Crystal, Space group, System, Theory, Result
Yb2GeSe4, P21/m, "(10-2) surface, ending in Se over half a plane of Yb, half a plane of Yb, Se and Ge", r2SCAN+rVV10, "Se surface-atom displacement along the outward normal, referenced to the slab center 0.01 angstrom"
(010) Na2PtSe2 surface, Cmc21, Se termination above Na, r2SCAN, "Se surface-atom displacement along the outward normal, referenced to the slab center 0.16 angstrom"
BaUO4, Pbcm, "(102) surface, ending in O over O and 2 O", r2SCAN, "O surface-atom displacement along the outward normal, referenced to the slab center -0.14 angstrom"
(101) Gd3RuO7 surface, Cmcm, a half-occupied layer of O termination above O and O, r2SCAN, "O surface-atom displacement along the outward normal, referenced to the slab center -0.16 angstrom"